Calculated properties

## chalcopyrite cadmium tin arsenide [I$\bar{4}$2d, #122], Pb incorporated on the Sn sublattice, 1 in 8
PET-OMat-S (machine-learned potential) results
substitution energy: 0.61 eV

## rhombohedral BFO [R3c, #161], Ga incorporated on the Fe sublattice, 1 in 8
HSE results
remark: doubtful: it includes the strain energy of another functional's geometry
substitution energy: -0.29 eV

## NiSi [Pmmn], Ga substituting for Ni, 1 in 16
PET-OMat-S (machine-learned potential) results
substitution energy: 2.56 eV

## ZrTe3 [P21/m], Se substituting for Te (site 3 of 3), 1 in 24
r²SCAN results
remark: doubtful: it includes the strain energy of another functional's geometry
substitution energy: -0.34 eV